Simulation summary

Task: estimate the PBEsol result for TaWMo4 in Cmme (2 + 2 superlattice).
Answer: volume 15.7 Å³ per atom

Task: estimate the r2SCAN result for AlGaSb2 in P3m1 (3 + 3 superlattice).
Answer: volume 29.2 Å³ per atom